Cu3La2AlO6 in C2/m by SevenNet-l3i5 (machine-learned potential) (remark: doubtful: the cell and its end members may not have kept one structure) => enthalpy of mixing ΔH_mix from the R-3m end members CuAlO2 and CuLaO2 114.4 meV/atom